| formula | symmetry | system | theory | remark | isotropic ¹⁹⁹Hg hyperfine coupling a [MHz] | axial ¹⁹⁹Hg hyperfine coupling b (A∥ = a + 2b) [MHz] |
|---|---|---|---|---|---|---|
| rutile titanium dioxide | P4₂/mnm, #136 | Hg on the Ti site, charge -1, spin 1/2, about Ci symmetry, nucleus: Hg with 6 O at 2.11 to 2.31 Å, part of the defect and with the most spin | PBEsol on HSE06 geometries | this charge is never the stable one; the isotropic part lacks core polarization | -454 | -102 |